First-principles data

At the a mean-field microkinetic model on optB88-vdW//rev-vdW-DF2 (worse than guessing on published processes) level, thermal atomic layer deposition of PtSi from sequential Pt(PF3)4 and Si2H6 pulses on the silicon-terminated PtSi(011) surface (lattice parameters b < a < c) (doses: 10 Pa for 2 s then 100 Pa for 10 s, with 5 s purges) (remark: this model missed its lab check; growth from the precursor alone may be false; its growth probably isn't truly self-limited; saturation is unsure, as dense layers rebuild the surface; self-limited growth) shows a net Pt loading per cycle at T = 200 °C of 1.1 atoms/nm² and a net Si loading per cycle at T = 200 °C of 1.1 atoms/nm².